## a-InGaZnO₄ obtained at a quenching rate of 270 K ps⁻¹, Zn atom (bonded to 4 O; 3.32 Å from the defect) at interstitial H (charge -1; as a hydroxyl; nearest metals Zn at 2.6 Å, In at 2.7 Å, In at 2.7 Å, In at 2.7 Å and In at 2.9 Å)
r2SCAN results
remark: not checked against measurements; a learned potential made the glass; it may ionize in a larger cell; metals trap two of the electrons, and in HSE06 such forms are almost never as stable as charge +1; without the cell's charged background, about 0.2 eV higher per unit of positive charge; with the core hole its sign may differ
initial-state Zn 1s binding-energy shift (relative to its element's mean in the defect-free film): -0.12 eV
initial-state Zn 1s binding-energy shift (relative to the same atom without the defect): -0.12 eV